{"compound": "(010)-oriented GaIn2 surface", "space_group": "Fmmm", "system": "film 9.5 angstroms in thickness", "method": "PET-OMAD-S (machine-learned potential)", "remark": "doubtful", "surface energy γ [J m-2]": 0.4}
{"compound": "(11-20)-oriented AlBNSb surface", "space_group": "R3m", "system": "film 8.5 angstroms in thickness", "method": "PET-OMat-S (machine-learned potential)", "surface energy γ [J m-2]": 0.4}
{"compound": "(100)-oriented Pb4S4SeSn surface", "space_group": "I4mm", "system": "film 8.5 angstroms in thickness", "method": "GGA-PBE", "surface energy γ [J m-2]": 0.2}
{"compound": "(11-20)-oriented GaHfLi surface", "space_group": "P-6m2", "system": "film 6.6 angstroms in thickness", "method": "PET-OMAD-S (machine-learned potential)", "surface energy γ [J m-2]": 1.3}
{"compound": "(001)-oriented Ag2Al2Cu surface", "space_group": "Immm", "system": "film 13.6 angstroms in thickness", "method": "AM05", "surface energy γ [J m-2]": 1.5}
{"compound": "(001)-oriented anatase hafnium dioxide surface", "space_group": "I4_1/amd", "system": "film 7.9 angstroms in thickness", "method": "GGA-PBE", "surface energy γ [J m-2]": 1.2}
{"compound": "(100)-oriented Ge2LaPd2 surface", "space_group": "I4/mmm", "system": "film 4.3 angstroms in thickness", "method": "GGA-PBE", "remark": "doubtful: it includes the strain energy of another functional's geometry", "surface energy γ [J m-2]": 1.1}
{"compound": "(11-20)-oriented AuNaTe surface", "space_group": "P6_3/mmc", "system": "film 9.4 angstroms in thickness", "method": "MS2", "remark": "doubtful: it includes the strain energy of another functional's geometry", "surface energy γ [J m-2]": 0.2}
{"compound": "(11-20)-oriented GeSeSnTe surface", "space_group": "R3m", "system": "film 4.2 angstroms in thickness", "method": "r2SCAN+rVV10", "remark": "doubtful: it includes the strain energy of another functional's geometry", "surface energy γ [J m-2]": 0.3}
{"compound": "(11-20)-oriented CHfNZr surface", "space_group": "R3m", "system": "film 8.1 angstroms in thickness", "method": "GGA-PBEsol", "surface energy γ [J m-2]": 3.3}
{"compound": "(11-20)-oriented CdMgO4Zn2 surface", "space_group": "P3m1", "system": "film 8.4 angstroms in thickness", "method": "MACE-MPA-0 (machine-learned potential)", "surface energy γ [J m-2]": 0.8}
{"compound": "(100)-oriented D022 NbPd3 surface", "space_group": "I4/mmm", "system": "film 3.9 angstroms in thickness", "method": "PET-OMAD-S (machine-learned potential)", "surface energy γ [J m-2]": 2.1}
{"compound": "BaAl4", "space_group": "I4/mmm", "system": "(100) surface, 9.2 Å film", "method": "GGA-PBEsol", "remark": "doubtful: it includes the strain energy of another functional's geometry", "surface energy γ [J m-2]": 1.0}
{"compound": "(010)-oriented AlGaInP3 surface", "space_group": "Imm2", "system": "film 8.0 angstroms in thickness", "method": "GGA-PBEsol", "remark": "doubtful: it includes the strain energy of another functional's geometry", "surface energy γ [J m-2]": 0.8}
{"compound": "(010)-oriented CGeSi4 surface", "space_group": "Imm2", "system": "film 3.7 angstroms in thickness", "method": "revPBE", "remark": "doubtful: it includes the strain energy of another functional's geometry", "surface energy γ [J m-2]": 0.9}
{"compound": "corundum (aluminium oxide)", "system": "(0001) surface, film 4.3 angstroms in thickness", "method": "r²SCAN", "remark": "doubtful: it includes the strain energy of another functional's geometry", "surface energy γ [J m-2]": 2.0, "experimental value": "Al2O3 (R-3c): mean surface energy = 1 J/m² (from equilibrium with liquid nickel, sessile drop)"}